DFT results

interstitial H near the interface of non-crystalline SiO$_2$ on β-Ga$_2$O$_3$(010), within amorphous SiO$_2$, 1.6 Å off interface 2, attached to 1 O in charge state q = +1, to 1 Ga in charge state q = -1 by HSE06 (remark: one site in one model; a metastable level; the H stays a proton, with its electrons on the stack's own atoms; its depth differs with its charge; this method missed its lab check; includes rebonding) => vertical level above valence band of β-Ga2O3 (charge 0 to -1) 5.08 eV, relaxation energy after the vertical transition (charge 0 to -1) 1.93 eV, mass-weighted displacement ΔQ between the charge states (0/-1) 10.3 amu^½ Å
zinc-blende ZnS in F-43m, Sn on S's site, in the growth that favours it most, with chemical potentials relative to the elements of 0 eV for Sn and -1.97 eV for S by r2SCAN with HSE06 band edges (remark: an unsure finite-size correction; not checked against measurements) => formation energy with Fermi level at valence band top (charge +4) -0.32 eV, formation energy with Fermi level at valence band top (charge +3) 0.22 eV
tetragonal germanium oxide, silver replacing germanium (Ag$_{\mathrm{Ge}}$), charge 0, spin 1/2, about D2h symmetry, nucleus: Ag with 6 O at 1.96 to 2.05 Å, part of the defect and with the most spin by r2SCAN on HSE06 geometries (remark: transition-metal guests' couplings missed their lab check; the orbital term is left out, and may be large) => axial ¹⁰⁷Ag hyperfine coupling b (A∥ = a + 2b) -26.8 MHz
tetragonal strontium titanium oxide in I4/mcm, mercury replacing titanium (Hg$_{\mathrm{Ti}}$), charge -2, atom: O with 1 Ti at 1.80 Å, 1 Hg at 2.23 Å and 3 Sr at 2.49 to 2.91 Å, 2.2 Å from the defect by r2SCAN => Bader charge of O (ground state) -1.22 e, change in the Bader charge of O (from the perfect crystal) 0.09 e